Simulation summary

1. Ag2 Cr1 O2 [P-3m1]: PBEsol+DMFT largest lasting moment of a d shell in the paramagnet 2.890 μB, largest instantaneous moment of a d shell 3.050 μB